Calculated properties

Formula; Case; Functional; Remark; net unpaired spin inside the atomic Voronoi polyhedron [electrons]
cubic yttrium sesquioxide; N(O)–H(i) pair, charge +1, spin 1/2, about C1 symmetry, nucleus: N with 1 H at 1.04 Å and 4 Y at 2.40 to 2.60 Å, part of the defect and with the most spin; r2SCAN on HSE06 geometries; this charge is never the stable one; 0.691